Computed values

formula & system & functional & remark & mean position of the majority-spin V d level within the valence band, referenced to E$_{v}$ [eV] & bottom of the majority-spin V d level in the valence band (above the valence band edge) [eV] & upper edge of the V d states within the valence band in the majority-spin channel, referred to the VBM [eV] & filling of the majority-spin V d level in the valence band [%] & share on V of the majority-spin V d level in the valence band [%] \\
\hline
SiGe (F-43m) with V on 6.25% of the Ge sites (1.5×10²¹ cm⁻³) & ordered alloy, periodic array of neutral dopants, at the undoped r2SCAN lattice, no spin-orbit coupling & HSE06 on r2SCAN geometries & not checked against measurements; its carriers are neither clearly free nor bound; the valence band edge is ill-defined & -1.05 & -1.08 & -1.03 & 100 & 40 \\